When monoclinic C12H16N6O6 (P2_1/c) is calculated with r²SCAN+rVV10, the formation energy from the elements is -0.16 eV/atom.